DFT results

We ran DFT (LDA) on orthorhombic Sr₄TaSbN₂O₆ [Amm2] (remark: doubtful: it includes the strain energy of another functional's geometry) and found that its energy of mixing ΔE_mix (reference states: Sr₂TaNO₃ and Sr₂SbNO₃, both in space group Cmcm) is -28.66 meV/atom.